First-principles data

When the decomposition of adsorbed SiHI2 to adsorbed SiHI and adsorbed I on silicon-terminated TiSi(210) (indexed with b < c < a) is calculated with harmonic transition-state theory on optB88-vdW//rev-vdW-DF2 (remark: the same calculation in rev-vdW-DF2 missed its lab check on barriers; a bond is so stretched that an adsorbate may be little more than its pieces; no saddle, as the path falls straight to the products), the log10 of the forward rate coefficient in s⁻¹ at 200 °C is 11.8.
We ran HSE06 on r²SCAN geometries on a Ga atom (bonded to 4 O; 3.63 Å from the defect) at an O vacancy (charge +2; the missing O was bonded to 2 Ga and 2 Zn; nearest metals Ga at 2.1 Å, Ga at 2.3 Å, Zn at 2.4 Å, Zn at 2.7 Å and Ga at 3.6 Å) in amorphous Ga-Zn-O with Ga:Zn = 2:1 (remark: such values missed their lab check; a learned potential made the glass) and found that its gallium-71 quadrupolar coupling C_Q is 21.8 MHz.
When interstitially incorporated Ni in amorphous Ta3N5 (charge q = +2, average of all cells) is calculated with PBEsol on r²SCAN geometries (remark: not checked against measurements; a learned potential made the glass; an electronic state is unsure; charge or spin leaves the guest in some cells; a lower path may be missing), the diffusion barrier for 10 Å of travel starting at the global-minimum site is 1.65 eV.
When the band of the C-H stretch of CH3 bonded to N (the 3rd highest in wavenumber of 3 such; one mode per cell) at the reacting site after the step Hf(NMe2)4 → Hf(NMe2)3* + NMe2* on p(2×2) buckled-dimer reconstruction of clean Ge(100) (supercell cross-section 1.3 nm²) is calculated with r²SCAN+rVV10 (remark: not checked against measurements; the product may have lower forms), the IR intensity per cell with the field normal to the surface is 18 km/mol.
We ran ωB97X-D3(BJ) on gaseous VHEt3⁺ (triplet, rearranged, cation of: triethylhydridovanadium) and found that its closest V-C distance is 2.014 Å.
We ran HSE06-D3(BJ)//r²SCAN+rVV10 on the reaction O-H* + O-InMe(dmp)* → (O)2In(dmp)* + CH4 (later ligand exchange; following O-H* + InMe2(dmp) → O-InMe(dmp)* + CH4; the grafted In is bonded to one O and one OH of the surface; dmp = 3-dimethylaminopropyl) on hydroxylated bixbyite In2O3(111) (3.4 bridging OH nm⁻²) (periodic surface cell, 1.78 nm²) (remark: not checked against measurements; may be largely strain) and found that its reaction energy including product desorption is 1.83 eV, its E_rxn, adsorbed final state, no desorption is 1.56 eV and its energy required to desorb the gaseous product is 0.27 eV.
We ran LAK on r²SCAN geometries on an O atom (bonded to 1 In and 2 Ga; 2.67 Å from the defect) at an O vacancy with one H 3.1 Å away (charge -1; as H on metal; the missing O was bonded to 2 Ga and 1 Zn; the metals nearest to the vacant site are In at 1.8 Å, Zn at 2.1 Å, Ga at 2.7 Å, In at 3.0 Å and Ga at 3.1 Å) in In-Ga-Zn oxide (amorphous, 1:1:2 metal atomic ratio) (remark: such values missed their lab check; a learned potential made the glass; it may ionize in a larger cell; metals trap two of the electrons, and in HSE06 such forms are almost never as stable as charge +1) and found that its C_Q(¹⁷O) is 5.48 MHz.
We ran r²SCAN molecular dynamics on one impact of a neutral 25 eV Ar atom on α-cristobalite SiO2(101) with 4.9 single silanols per nm², after adding 4.9 HCl per nm² (incident along the normal, on a line that passes 1.69 Å from H 0.7 Å above the top and 1.79 Å from O at the top, slab at 0 K, depths below the host's highest atom, negative above it) (remark: one trajectory, not a mean) and found that its increase in potential energy at t = 1.2 fs is -0.01 eV, its increase in potential energy at t = 7.1 fs is 0.03 eV, its increase in potential energy at t = 13 fs is 0.15 eV, its increase in potential energy at t = 18.9 fs is 0.35 eV, its increase in potential energy at t = 24.9 fs is 0.52 eV and its increase in potential energy at t = 30.9 fs is 0.97 eV.